Calculated properties

Calculations on the reaction C6H4N3* + H2 → benzotriazole + H* at a full inhibitor layer of benzotriazole (bound by benzotriazole + NH2* → C6H4N3* + NH3; 3.4 per nm²) on amorphous Si3N4, surface groups: 4.3 NH2/nm² + 4.3 NH/nm² (1.16 nm² cell) with r2SCAN+rVV10 (remark: one patch of a glass that a learned potential made; the slab has a lower form) yield a H–N separation at the saddle point for the bond that forms of 1.23 Å, a H–Si separation at the saddle point for the bond that forms of 1.74 Å, an interatomic H–H distance at the TS for a bond that breaks of 1.01 Å, a N–Si separation at the saddle point for the bond that breaks of 2.00 Å, a lower bound on the imaginary frequency along the reaction coordinate at the transition state of 910 cm^-1 and a zero-point energy correction to the transition-state energy relative to the separated reactants of 0.15 eV. With r2SCAN+rVV10, we obtain for the reaction O-H* + SiMe3(NC4H8) → O-SiMe3* + pyrrolidine (first ligand exchange) on silanol-terminated SiO2(101) in the α-cristobalite structure, α_OH = 4.9 OH/nm² (single silanols only) (1.63 nm² cell) a R(H-N) in the transition-state geometry, new bond of 1.02 Å, a R(Si-O) in the transition-state geometry, new bond of 2.23 Å, a transition-state interatomic distance of the O–H bond broken in the reaction of 2.09 Å, a transition-state interatomic distance of the Si–N bond broken in the reaction of 1.90 Å and a lower-bound estimate of the transition structure's imaginary frequency of 76 cm^-1. Calculations on the reaction OctSH → C8H17S* + H* (by S-H scission, with the H going to the surface's N; OctSH = 1-octanethiol) on clean (100) surface of TiN (1.78 nm² cell) with r2SCAN+rVV10 yield a H–N separation at the saddle point for the bond that forms of 1.45 Å, a S–H separation at the saddle point for the bond that breaks of 1.57 Å and a lower bound on the imaginary frequency along the reaction coordinate at the transition state of 903 cm^-1.